DFT results

Ga4P3As [P2221], Te substituting for As (Te_{As}), site fraction 1/4 | DFT-LDA (remark: doubtful: it includes the strain energy of another functional's geometry) | substitution energy 1.10 eV
Y8C4Bi [C2/m] | GGA-PBEsol | formation energy per atom -0.40 eV per atom
Sn3Ge5C2 [Imm2], (010) surface, 7.7 Å film | GGA-PBEsol | density of states within about 0.2 eV of the Fermi energy 0.303 states/eV per atom
CuAsO4 [I41md], (110) surface, 6.7 Å film | optB88-vdW | E_surf 0.67 J/m²
Ta6Nb [R-3] | GGA-PBEsol | cell volume per atom 17.6 Å³ per atom
Hf6PdCu [C2/m], Cd substituting for Cu, 1 in 4 | r2SCAN+rVV10 | substitution energy 0.37 eV
TaNb2WMo4 [P2/m] | r2SCAN+SOC | cell volume per atom 16.4 Å³ per atom
half-Heusler ZrRuSb | HSEsol | density of states within about 0.4 eV of the Fermi energy 0.944 states/eV per atom
Rh3Al4 [R-3m] | SevenNet-l3i5 (machine-learned potential) | cell volume per atom 15.0 Å³ per atom
Sc4Pd2NiZn [R-3m], (11-20) surface, 9.2 Å film | r²SCAN | vacuum work function 3.48 eV
HfZr2Zn3 [P4/mmm], neutral O in an interstitial position (O_{i}), 24-atom simulation cell | r²SCAN | density of states within about 0.4 eV of the Fermi energy 0.418 states/eV per atom
AuAlS2 [P2/c], (110) surface, 6.3 Å film | r²SCAN | VBM depth below vacuum 6.78 eV
TiSn4S5Se5, neutral S-on-Se antisite (site 5 of 5) in a sheet, 30-atom cell, from the pure elements | PET-OMat-S (machine-learned potential) | formation energy -0.10 eV
BaCaSn(001) slab [Pnma], t_film = 9.6 Å | r²SCAN | electron affinity (EA) 1.86 eV
AlB2-type molybdenum diboride, Li substituting for Mo (Li_{Mo}), site fraction 1/18 | HSE | substitution energy -1.37 eV
Ir2PdSi2(100) slab [P4/mbm], t_film = 7.0 Å | r2SCAN+SOC | E_surf 2.17 J/m²